First-principles data

GaAuSeTe (space group P3m1) (under an applied pressure of 2 GPa) was studied in MACE-MPA-0 (machine-learned potential), where its volume equals 27.7 Å³ per atom.
AlMoGe (space group P3$_2$12) (+1.2% (0001) biaxial strain) was studied in CHGNet 0.3.0 (machine-learned potential), where its volume equals 15.4 Å³ per atom.